Simulation summary

r²SCAN gives orthorhombic TiMoAs₂ (#26) a formation energy of -0.66 eV/atom.
r²SCAN gives monoclinic BaTa(PO₄)₂ (#12) a formation energy of -2.81 eV/atom.
r²SCAN gives tetragonal Ca₂Cu₄GeP₃ (#115) a formation energy of -0.60 eV/atom.
r²SCAN gives monoclinic In₆Ga₂Bi (#12) a formation energy of 0.07 eV/atom.